TM run on PdInSb4 [P4/mmm] finished: density of states within about 0.2 eV of the Fermi level = 0.443 states/eV per atom
HSE06 run on CrPd2Ag [P4/mmm, No. 123], at a pressure of 8 GPa finished: density of states within about 0.2 eV of the Fermi level = 0.422 states/eV per atom, spin polarisation near the Fermi level = 51.95 %, largest spin moment on one atom = 3.741 μB
PBEsol run on TaCoAl5 [P4/mmm, No. 123], lattice fixed to that of HfCoAl5 finished: density of states within about 0.2 eV of the Fermi level = 0.515 states/eV per atom
SOGGA run on Ti3AuIn2 [P4/mmm, No. 123] finished: density of states within about 0.2 eV of the Fermi level = 0.926 states/eV per atom, shear modulus (Hill average) = 63.32 GPa, Young's modulus (Hill average) = 162.4 GPa, elastic constant C11 = 190.0 GPa, elastic constant C12 = 80.03 GPa, elastic constant C13 = 100.9 GPa
mBEEF run on V3NP [I4/mcm, No. 140] finished: density of states within about 0.2 eV of the Fermi level = 0.837 states/eV per atom
HISS run on AuSi4Sb2 [C2/m, No. 12] finished: density of states within about 0.2 eV of the Fermi level = 0.219 states/eV per atom
revTPSS run on Pt5ZnP [P4/mmm, No. 123] finished: density of states within about 0.2 eV of the Fermi level = 0.445 states/eV per atom
PBEsol run on MnFe3CoNi3 [Imm2, No. 44] finished: density of states within about 0.2 eV of the Fermi level = 1.246 states/eV per atom, spin polarisation near the Fermi level = 19.32 %, largest spin moment on one atom = 2.509 μB
r2SCAN+SOC run on ScAg5As [P4/mmm, No. 123], +1% (001) biaxial strain finished: density of states within about 0.2 eV of the Fermi level = 0.483 states/eV per atom, energy relative to the unstrained cell = 1.033 meV/atom, mean in-plane stress, positive in tension = 0.722 GPa
r2SCAN run on Co3CuAl4 [P2/m] finished: density of states within about 0.2 eV of the Fermi level = 0.498 states/eV per atom
PBEsol run on MoNiAg2Al6 [Amm2], -3% uniaxial strain along [100] finished: density of states within about 0.2 eV of the Fermi level = 0.351 states/eV per atom, energy relative to the unstrained cell = 5.042 meV/atom, uniaxial stress, positive in tension = -3.565 GPa
r2SCAN run on Cr3Ni [Cmmm] finished: density of states within about 0.2 eV of the Fermi level = 0.882 states/eV per atom, mean Fermi velocity = 3.292 10⁵ m/s
LDA run on IrMoO5 [Amm2, No. 38], at a pressure of 4 GPa finished: density of states within about 0.2 eV of the Fermi level = 0.269 states/eV per atom
PBEsol run on Cd2OTe [I-42d, No. 122] finished: density of states within about 0.2 eV of the Fermi level = 0.137 states/eV per atom
TPSS run on Nb2Ga [I4/mmm, No. 139], lattice fixed to that of Nb2Sn finished: density of states within about 0.2 eV of the Fermi level = 1.090 states/eV per atom, mean Fermi velocity = 2.454 10⁵ m/s
LDA run on WVS4 [Cm, No. 8], lattice fixed to that of WMoS4 finished: density of states within about 0.2 eV of the Fermi level = 0.487 states/eV per atom
r2SCAN run on Fe4NiGa5 [P4/mmm, No. 123] finished: density of states within about 0.2 eV of the Fermi level = 0.808 states/eV per atom, spin polarisation near the Fermi level = -59.82 %, largest spin moment on one atom = 2.300 μB
r2SCAN run on Si2CSn [Pmm2, No. 25], at a pressure of 3 GPa (remark: doubtful: the average over energy may be far from the value at the Fermi level itself, and can even change the other way) finished: density of states within about 0.2 eV of the Fermi level = 0.375 states/eV per atom
BLYP run on Nb4Au [Fmmm, No. 69], uniaxial [001] strain of +2.4% finished: density of states within about 0.2 eV of the Fermi level = 0.873 states/eV per atom
PBEsol run on Ni2Al3 [I4/mmm, No. 139], uniaxial [100] strain of +1.2% finished: density of states within about 0.2 eV of the Fermi level = 0.266 states/eV per atom, energy relative to the unstrained cell = 0.381 meV/atom, uniaxial stress, positive in tension = 0.790 GPa
r2SCAN run on Cd3Cu2O5 [Immm, No. 71] finished: density of states within about 0.2 eV of the Fermi level = 0.238 states/eV per atom
r2SCAN run on La2Cu4P3 [I-4m2, No. 119] finished: density of states within about 0.2 eV of the Fermi level = 0.485 states/eV per atom
BEEF-vdW run on GeSnS2Te2 [P-3m1] finished: density of states within about 0.2 eV of the Fermi level = 0.579 states/eV per atom
GFN1-xTB (tight binding) run on Ge3PbC6 [R3m] finished: density of states within about 0.2 eV of the Fermi level = 0.116 states/eV per atom